Within HSE06, ordered AgCl0.5Br0.5 (space group Fmm2) is found to have a unit-cell parameter a of 11.77 Å, a b lattice parameter of 12.42 Å, a unit-cell parameter c of 7.191 Å, a D_calc of 4.184 g/cm³, an avg. NN distance rNN of 2.630 Å and a shortest interatomic distance of 2.586 Å. SrAg3Ga2 (space group P6/mmm) was studied in r2SCAN, where its unit-cell parameter a equals 5.789 Å and its unit-cell parameter c equals 4.311 Å. Within r2SCAN, Al substituting for Pt in CoPt4 (space group C2/m) (1 in 24) is found to have a unit-cell parameter a of 8.662 Å, a b lattice parameter of 3.882 Å, a unit-cell parameter c of 6.149 Å, an average nearest-neighbor distance at the 12-coordinate dopant site of 2.718 Å and a ΔV/V (per-atom volumes) of -0.595 %. Within r2SCAN, Cu substituting for W in WP2 (space group Cmc21) (1 in 12) is found to have a unit-cell parameter a of 3.166 Å, a b lattice parameter of 11.25 Å, a unit-cell parameter c of 5.001 Å, an average nearest-neighbor distance at the 7-coordinate dopant site of 2.538 Å and a ΔV/V (per-atom volumes) of 0.351 %.